Calculated properties

gaseous PtCl4, name: platinum tetrachloride by binary-encounter-Bethe (BEB) theory on Hartree-Fock orbitals with an ωB97M-V threshold (remark: not checked against measurements) -> total electron impact ionisation cross-section at 12 eV 0.0756 Å², total electron impact ionisation cross-section at 15 eV 1.33 Å²
gaseous TaF4(OSiMe3), name: tetrafluoro(trimethylsiloxo)tantalum by binary-encounter-Bethe (BEB) theory on G0W0 levels//ωB97X-D3(BJ) (remark: not checked against measurements) -> total electron impact ionisation cross-section at 12 eV 0.0887 Å², total electron impact ionisation cross-section at 15 eV 0.942 Å², total electron impact ionisation cross-section at 20 eV 5.14 Å², total electron impact ionisation cross-section at 30 eV 12.1 Å², total electron impact ionisation cross-section at 50 eV 18.7 Å², total electron impact ionisation cross-section at 70 eV 20.9 Å²